Computed values

Compound	System	Theory	Remark	H binding energy (positive if bound) relative to interstitial H 4.9 Å into GaN, Fermi level at the GaN VBM [eV]	Hydrogen binding energy (> 0 if bound) relative to the interstitial 4.9 Å within GaN, E_F at mid-gap of GaN [eV]
C on Ga's site with added H near the interface of Si3N4 on the polar faces of GaN	5.7 Å into the GaN from interface 1, the Ga face, (0001), of GaN against Si3N4	HSE06	one site in one model; the passivant doesn't stay bonded at the defect; not checked against measurements	1.09	1.09